DFT results

When Fe_Ru in MgLa₄Ru [F4̄3m] (1 in 4) is calculated with r2SCAN, the cell length a is 14.27 angstrom, the mean distance between the dopant and its 6 nearest neighbours is 2.862 angstrom and the relative change in mean atomic volume is -1.092 %.
When LaScGa2 [Fm-3m] is calculated with r2SCAN, the cell length a is 7.147 angstrom, the density is 5.883 g/cm^3, the average distance from each atom to its closest neighbor is 3.095 angstrom and the shortest nearest-neighbor distance is 3.095 angstrom.
When S_N in Zr₂InN MAX phase (1 in 8) is calculated with r2SCAN, the cell length a is 3.329 angstrom, the c-axis length is 14.93 angstrom, the mean distance between the dopant and its 6 nearest neighbours is 2.438 angstrom and the relative change in mean atomic volume is 2.501 %.
We ran r2SCAN on W_Nb in CsNbCl₆ [R3̄m] (1 in 4) and found that its cell length a is 6.911 angstrom, its c-axis length is 18.83 angstrom, its mean distance between the dopant and its 6 nearest neighbours is 2.332 angstrom and its relative change in mean atomic volume is -0.572 %.